Calculated properties

At the DFT-r2SCAN level, Zn4CuRh3Sr2 (#115) shows an imaginary part of the interband dielectric function at 3 eV of 10 and an imaginary part of the interband dielectric function at 5 eV of 3.4.
According to DFT-r2SCAN, Ga2PtSc2 (#127) has a formation enthalpy of -0.94 eV/atom.
According to DFT-r2SCAN, Sn3Na2Br8 (#12) has a r2SCAN Eg w/o SOC of 2.71 eV.
According to DFT-r2SCAN, L12 TiZn3 (Pm-3m) has a shear modulus G of 44.8 GPa, a tensile modulus of 119 GPa, a Poisson's ratio ν of 0.32, a calculated density of 6.95 g cm⁻³, a B of 112 GPa and a universal elastic anisotropy index of 4.2.
According to DFT-r2SCAN, the 193Ir Mössbauer spectrum of Sc2NiIr (P4/mmm) has an isomer shift (IS) at the Ir site relative to Ir metal of 1.92 mm/s.
According to r²SCAN shifted to the HSE06 gap, ZrIn2Na2S6 (#12) has a calculated offset of the absorption onset above the band gap of 0.22 eV, a lowest photon energy with direct absorption coefficient α_dir ≥ 10 μm⁻¹ of 2.64 eV, a direct contribution to the absorption coefficient at 589 nm of 0.00 per μm and a photovoltaic efficiency limit of a 0.5 μm film from direct optical transitions of 12.7 %.
According to r²SCAN+rVV10, Sr2Pd3Bi4 (I4/mmm) has a volume-normalised absorption cross-section of a small spherical particle in water over 400–700 nm of 25 μm²/μm³ and a volume-normalised absorption cross-section of a small spherical particle in water over 700–1350 nm of 5.2 μm²/μm³.
According to DFT-r2SCAN, Co2FeV (#123) has a net magnetization of 0.74 T and a spin polarization P at the Fermi energy of -93 %.
According to DFT-r2SCAN, Co3Ti4Zr2C3 (#15) has a mean atoms-in-molecules (AIM) basin volume for Zr of 13.8 Å³, a mean atoms-in-molecules (AIM) basin volume for Ti of 9.2 Å³, a mean atoms-in-molecules (AIM) basin volume for Co of 18.1 Å³ and a mean atoms-in-molecules (AIM) basin volume for C of 12.8 Å³.
At the DFT-r2SCAN level, Y2OSe2 (#72) shows an elastic modulus c11 of 109 GPa, an elastic modulus c12 of 77.9 GPa, an elastic modulus c13 of 52.1 GPa, an elastic modulus c22 of 180 GPa, an elastic modulus c23 of 47.1 GPa and an elastic modulus c33 of 152 GPa.
At the DFT-r2SCAN level, Pt6PdSc (#123) shows a formation enthalpy of -0.58 eV/atom.
At the DFT-r2SCAN level, Ba2B2O5 (P21/c) shows an elastic modulus c46 of -3.4 GPa.